Computed values

Task: estimate the transition-state theory on r2SCAN+rVV10 result for bis(ethylcyclopentadienyl)ruthenium adsorbed on a full inhibitor layer of butanethiol (bound by BuSH → C4H9S* + ½ H2; 5.7 per nm²), less one molecule per cell, on bare Ru(0001) surface (1.57 nm² cell, gas at 10 Pa) (remark: not checked against measurements; with estimated vibrations).
Answer: lg θeq for molecular adsorption at 250 °C, with no reactions considered -8.7

Q: What does rev-vdW-DF2 give for the reaction CH3* → CH2* + H* on Al/Rh-terminated RhAl(110) (remark: not checked against measurements)?
A: The reaction energy relative to isolated adsorbed species, without coadsorbate interactions is 0.26 eV.

Task: estimate the HSE06 + a hydrogenic model with r2SCAN's band mass result for Sb on In's site in bixbyite In2O3 in Ia-3 (on the 8a site with 6 O neighbours at a mean 2.18 Å) (remark: the host's gap may be too narrow).
Answer: ε(2+/+) − Ev 2.51 eV, Ec − ε(2+/+) 0.10 eV, ε(+/0) − Ev 2.58 eV and donor ionization energy (+/0) 0.03 eV

Q: What does PBEsol ΔSCF on r2SCAN+rVV10 geometries give for a Ga atom (bonded to 2 C, and to 2 Ru and Al of the surface) of intact adsorbed GaEt3 on pristine RuAl (110) facet (coverage 1.00 per nm²) (remark: its lab check passed, but had no case like this; partly dissociated, with a bond stretched by over 18%; its calibration, in a metal, may not carry over; at best metastable, as a reacted form is lower)?
A: The Ga 2p3/2 binding energy (referenced to the Fermi level, calibrated to one measured line) is 1116.11 eV.

Task: estimate the PBEsol result for interstitial Fe in InGaZnO4 in P2/m (with its cations ordered, in the lowest form on its migration path) (remark: not checked against measurements).
Answer: defect relaxation volume in charge state +3 at EF = E_VBM 24.1 Å3 and Ω_rel for q = +3 with EF at the conduction-band minimum 34.1 Å3

Task: estimate the r2SCAN+rVV10 result for a lone copper adatom at a close-packed step on Cu(100) whose edge has tin in every second site (remark: the adatom is metastable, as it's lower once it enters or rearranges the surface; the added element's arrangement is assumed).
Answer: nearest-neighbor Cu distance at the step foot 2.38 Å, atoms-in-molecules (Bader) charge at the step foot 0.02 e and Hirshfeld spin moment, absolute value, at the step's foot 0.00 μB

Q: What does ωB97M-V//ωB97X-D3(BJ) give for the gas-phase dissociative electron attachment e⁻ + Me-amd → CH3NC(CH3)N + CH3⁻ (parent molecule: the neutral radical of the N,N'-dimethylacetamidinato ligand) (remark: not checked against measurements)?
A: The thermochemical threshold at 0 K is 3.11 eV.

Q: What does PBEsol give for Ge-doped monoclinic ZrO2 (P21/c) with 18.8% of cation sites substituted (stress-free, one quasi-random Zr26Ge6O64 cell) (remark: not checked against measurements; the monoclinic phase is strongly distorted)?
A: The min(apc, bpc, cpc) is 5.071 Å, the pseudocubic lattice parameter bpc, with apc ≤ bpc ≤ cpc is 5.077 Å and the longest pseudocubic lattice parameter is 5.361 Å.

Task: estimate the PBEsol result for CdTe in F-43m (in tension along [100], other stresses relaxed) (remark: not checked against measurements; in r2SCAN an instability sets in before the peak).
Answer: nominal tensile strain at the stress maximum 37.5 %

Task: estimate the r2SCAN ΔSCF on r2SCAN+rVV10 geometries result for a Zr atom (in Cl3Zr; bonded to 3 Cl, and to O of the surface) of reacted ZrCl4 (split into Cl3Zr (on O) and Cl (on Si)) on amorphous SiO2 with 4.1 Si-CH3 groups/nm² (coverage 0.69 per nm²) (remark: not checked against measurements; one small patch, and a learned potential made the glass; other products may be lower; less sure for a transition metal in a compound).
Answer: zirconium 3d5/2 core-electron binding energy shift (ΔCEBE) from Zr bonded to 4 Cl in gaseous ZrCl4 -1.48 eV, initial-state component of the Zr 3d5/2 binding energy shift with respect to Zr coordinated by 4 Cl atoms in gaseous ZrCl4 -0.92 eV and Zr 3d5/2 BE shift due to final-state effects, referenced to Zr with 4 bonded Cl neighbors in ZrCl4 vapor -0.56 eV

Task: estimate the r2SCAN+rVV10 result for the reaction Si2H6(g) → SiH3* + SiH3* (dissociative adsorption; SiH3 goes to the C atom and SiH3 to the Si atom) at an atom of a step's edge and a top atom bonded to it (bare Si and bare C) on otherwise H-passivated 4H-SiC(000-1) surface with bilayer-high steps (2.62 nm² cell) (remark: not checked against measurements).
Answer: E_ads of the unreacted molecule (negative = bound) -0.58 eV and best-site reaction energy, separated reactants to product (best of the sites found) -3.00 eV

Q: What does optB88-vdW//rev-vdW-DF2 give for CHCHCHCHCH adsorbed on the Co/Si-terminated CoSi(100) surface (remark: the same calculation in rev-vdW-DF2 missed its lab check)?
A: The E_f (vs. CH4(g), H2(g)) is 5.03 eV.